{"formula": "EuAl₂Se₄", "sg": "Cccm", "xc": "r²SCAN+rVV10", "electron mass (along a) [m_e]": 0.49, "electron mass (along b) [m_e]": 0.55, "electron mass (along c) [m_e]": 1.3}
{"formula": "LiTlNpBr₅", "sg": "C2/c", "xc": "r²SCAN+rVV10", "electron mass (at 5° from c) [m_e]": 38}
{"formula": "MnGeO2Br", "sg": "P21/m", "xc": "r²SCAN+U+rVV10", "electron mass (at 2° from a) [m_e]": 1.5, "electron mass (along b) [m_e]": 5.5, "electron mass (at 2° from the normal to the ab plane) [m_e]": 14}
{"formula": "C16H20FeLiN", "sg": "P-1", "xc": "r²SCAN+rVV10", "electron mass (at 13° from the normal to the bc plane) [m_e]": 6.9, "electron mass (at 9° from b) [m_e]": 14, "electron mass (at 6° from the normal to the ab plane) [m_e]": 24}
{"formula": "Ti2ON2", "sg": "P1", "xc": "r2SCAN", "electron mass (at 11° from [111]) [m_e]": 0.90, "electron mass (at 16° from b) [m_e]": 0.95, "electron mass (at 11° from [10−1]) [m_e]": 1.2}
{"formula": "TiBr₃", "sg": "P1̄", "xc": "r²SCAN+U+rVV10", "electron mass (at 10° from a) [m_e]": 3.1, "electron mass (at 24° from [01−1]) [m_e]": 3.9, "electron mass (at 18° from the normal to the ab plane) [m_e]": 8.4}
{"formula": "C6H6F4N4O8", "sg": "P21/c", "xc": "r²SCAN+rVV10", "electron mass (along b) [m_e]": 47}
{"formula": "Ag₂PdF₈", "sg": "P2₁/c", "xc": "r2SCAN", "electron mass (along b) [m_e]": 2.2, "electron mass (normal to the ab plane) [m_e]": 2.5, "electron mass (along a) [m_e]": 9.0}